1. CaCu5 (space group P6/mmm, No. 191): WC DOS within ~0.2 eV of EF 0.421 states/eV per atom
2. ordered Cd0.5Zn0.5S (space group R3m, No. 160): GGA-PBEsol (remark: without LO-TO splitting) highest Γ-point phonon frequency 325 cm⁻¹
3. Al3Pb (space group Pm-3m, No. 221): GGA-PBEsol bulk modulus B0 57 GPa
4. rock-salt scandium mononitride, under biaxial strain of +2.25% in the (001) plane, other dimensions fixed: r²SCAN strain energy Es 17.54 meV per atom, average in-plane stress (tensile positive) 10.30 GPa